Calculations on Si substituting for Al at the Σ3 (112)[1-10] symmetric tilt grain boundary in L12 Al3Sc (solute coverage of 0.61 nm⁻²) with DFT-r2SCAN yield a smallest distance between an silicon atom and any scandium atom of 2.68 Å, a smallest distance between an silicon atom and any aluminum atom of 2.70 Å, a Bader charge of the Si solute of -2.04 e and a change in grain boundary normal expansion with respect to the clean boundary of -0.01 Å.